Formula; Symmetry; Functional; Near-Fermi-level density of states (DOS, window half-width ≈ 0.4 eV) [states/eV per atom]
Pt2 S2 Se5 Te1 Zr2; Pm; HSE06; 0.064